Calculated properties

KNaTeBr6(11-20) surface (No. 149), 14.7 Å film by GGA-PBEsol -> surface energy σ 0.2 J m⁻²
Ta2V3Ni (No. 166), neutral v_Ta, 24-atom cell, from the pure elements by SevenNet-0 (machine-learned potential) -> defect formation enthalpy ΔHf 3.5 eV
In2Ge2O7 (No. 227), Ru_Ge, 1 in 8 by BEEF-vdW -> net spin magnetisation per cell 1.999 μB
InGa2S2Se (Cm) by optB88-vdW (remark: doubtful: it includes the strain energy of another functional's geometry) -> formation energy per atom -0.7 eV per atom
BaPdZnAl(11-20) surface (No. 160), 4.4 Å film by TASK -> workfunction 2.6 eV
α-Cu2As2O7, N_O (site 1 of 4), 1 in 28 by HSE06 hybrid DFT (remark: not the ground state) -> computed energy gap between occupied and unoccupied states 2.231 eV, net spin magnetisation per cell 9 μB, highest spin magnetic moment among all atomic sites 0.803 μB
NbVC (No. 156), neutral v_C (next to 6 V), 36-atom cell, from the pure elements by r2SCAN meta-GGA -> defect formation enthalpy ΔHf 3.2 eV
FeSi2 (No. 123), Pt_Si, 25% Pt by HSE06 hybrid DFT -> electronic density of states near the Fermi level (within about 0.4 eV) 0.538 states/eV per atom
V2Sn2S3Se5 (No. 8) by r²SCAN+D3(BJ) -> electronic density of states near the Fermi level (within about 0.4 eV) 0.374 states/eV per atom, spin polarization near the Fermi level 55.74 %, highest spin magnetic moment among all atomic sites 1.201 μB
LaY2Ir7Cu2 (C2/m), Sc substituting for Y, 1 in 6 by GGA-PBEsol -> electronic density of states near the Fermi level (within about 0.4 eV) 0.724 states/eV per atom
Al3PAsSb (No. 1), Ti_Al (site 6 of 6), 1 in 24 by r²SCAN+D3(BJ)-ATM -> net spin magnetisation per cell 1 μB, highest spin magnetic moment among all atomic sites 0.842 μB
CaMg5As4(11-20) surface (No. 164), 8.6 Å film by HISS -> computed lowest direct band-gap energy E_dir 1.797 eV
Rh2CoAl3 (No. 123), neutral V_Co, 24-atom cell by DFT-LDA -> electronic density of states near the Fermi level (within about 0.4 eV) 0.337 states/eV per atom, net spin magnetisation per cell 0.000 μB, highest spin magnetic moment among all atomic sites 0.000 μB
Nb8Mo(1 0 0) surface (No. 139), 9.8 Å film by HSE06 hybrid DFT -> computed band gap 0.0 eV
CaCu11Si (No. 2), neutral V_Cu (next to 10 Cu), 26-atom cell by r2SCAN meta-GGA -> electronic density of states near the Fermi level (within about 0.4 eV) 0.311 states/eV per atom
HgSnBi2 (No. 225) by HSE06 hybrid DFT (remark: doubtful) -> electronic density of states near the Fermi level (within about 0.2 eV) 0.587 states/eV per atom, average band velocity magnitude at EF 9.210 10⁵ m/s
Mg3Ir2RhGa3 (P-62m) by GGA-PBEsol -> G_VRH 57.79 GPa, VRH Young's modulus 151.7 GPa, elastic modulus C11 237.7 GPa, elastic modulus C12 117.3 GPa, elastic modulus C13 88.21 GPa, elastic modulus C33 175.5 GPa
Y2IrNi(0 1 0) surface (No. 38), 5.8 Å film by r2SCAN meta-GGA -> electronic density of states near the Fermi level (within about 0.2 eV) 0.881 states/eV per atom
SrPb2Te3 (No. 164) by DFT-LDA -> me* 0.16 m₀
V2Mo7 (P-3m1), neutral V vacancy, 36-atom cell, Mo-rich by GGA-PBEsol -> defect formation enthalpy ΔHf 3.4 eV
In4Ga3AlSb8 (No. 6), neutral In_Ga (site 2 of 3), 32-atom cell, from the pure elements by rSCAN (remark: doubtful: it includes the strain energy of another functional's geometry) -> defect formation enthalpy ΔHf 0.0 eV
Cs2HfBrI5 (No. 107), neutral H_i, 36-atom cell by AM05 (remark: doubtful) -> net spin magnetisation per cell 1 μB
K3Sb2 (No. 15) by HSE06 hybrid DFT -> computed band gap 0.0 eV
Ru2B3 (P63/mmc), Ni substituting for Ru, 1 in 16 by PET-OMat-S (machine-learned potential) -> substitution energy 1.3 eV